Calculated properties

| Formula | Symmetry | Functional | Result |
|---|---|---|---|
| Rh7Fe | Fm-3m, cubic | r²SCAN | E_form -0.1 eV atom⁻¹ |
| C26H32N2 | P-1, triclinic | r2SCAN+rVV10 | linear pressure coefficient of Eg -47.1 meV/GPa; calculated volume deformation potential of the band gap aV 0.58 eV; calculated logarithmic volume derivative of the minimum direct bandgap 0.34 eV; bulk modulus B 12.3 GPa |
| Sn2Ni9Fe | P4/mmm, tetragonal | r²SCAN | Fe-site μ_spin magnitude (incl. SOC) 3.23 Bohr magnetons; total spin magnetization with SOC 6.15 μB per formula unit |
| Ti2GeN | P63/mmc, hexagonal | r²SCAN | Ti 3d orbital occupancy per atom 2.8; band center ε_3d − EF of occupied Ti states -2.91 eV; Ge 4s orbital occupancy per atom 1.5; band center ε_4s − EF of occupied Ge states -9.13 eV; Ge 4p orbital occupancy per atom 2.9; band center ε_4p − EF of occupied Ge states -3.69 eV |
| AgMn3C4O12 | R32, rhombohedral | r2SCAN+U | E_form -1.6 eV atom⁻¹ |
| Na2SrVO9P2 | Pnma, orthorhombic | HSE06 | calculated smallest direct band-gap energy Eg,dir 4.10 eV |
| IrSrBa2 | Immm, orthorhombic | r2SCAN+rVV10 | elastic stiffness C44 6.9 GPa; elastic stiffness C55 5.9 GPa; elastic stiffness C66 11.5 GPa |
| ZrZnAl4 | Cmmm | r²SCAN | density of electronic states at εF 0.41 per eV per atom |
| LiB6O9F | Pna21, orthorhombic | r²SCAN | mean atomic volume 10 A^3/atom |
| MoEuSr2O6 | P21/c, monoclinic | r²SCAN | abs(CQ) for Mo 1.12 MHz; highest nuclear quadrupole resonance frequency of molybdenum 0.312 MHz |
| PuCsCl5 | Immm, orthorhombic | r2SCAN+U | first-neighbor distance r(Pu–Cl) 2.55 Å; first-neighbor distance r(Cs–Cl) 3.77 Å |
| Au5Cu2Pd2 | P-1, triclinic | r²SCAN | abs(CQ) for Cu 8.02 MHz; highest nuclear quadrupole resonance frequency of copper 4.02 MHz |
| Sm3NdNa4Se8 | R-3m, rhombohedral | r2SCAN+rVV10 | me* in the ab plane 0.47 m₀; effective mass of electrons along the crystallographic c axis 0.66 m₀ |
| ordered Hg0.75Cd0.25F2 | Pm-3m, cubic | r²SCAN | conduction-band density-of-states effective mass 0.35 m₀; effective conduction band density of states (300 K) 5.1e+18 per cm³; energy of the next conduction band above the lowest one 3.85 eV; effective mass of holes 9.3 m₀; effective hole mass for density of states calculations 18 m₀; effective density of states for holes at T = 300 K 2e+21 per cm³ |
| V5Pd | Cmmm | r²SCAN | E_form -0.1 eV atom⁻¹ |
| La5NiGe2 | Pbam | r²SCAN | elastic shear modulus 25.5 GPa; Young's modulus (Y) 66.0 GPa; Poisson ratio 0.29; density 6.46 g/cm³; bulk modulus B 51.8 GPa; universal anisotropy 0.47 |